Simulation summary

Q: What does r2SCAN give for BaSrMgSi2O7 (space group P21) (remark: signs depend on the cell's orientation)?
A: The ions' part of the Pockels coefficient (r43) is -0.38 pm/V, the ions' part of the Pockels coefficient (r32) is -0.22 pm/V, the ions' part of the Pockels coefficient (r63) is 0.25 pm/V, the ions' part of the Pockels coefficient (r52) is 0.24 pm/V, the ions' part of the Pockels coefficient (r41) is 0.12 pm/V and the ions' part of the Pockels coefficient (r22) is -0.01 pm/V.

Task: estimate the r2SCAN+rVV10 result for Ba3In2P4 (space group C2/c) (at 600 K).
Answer: frequency below which heat is carried in 100 nm grains (50%) 34 cm-1 and frequency below which heat is carried in 100 nm grains (90%) 103 cm-1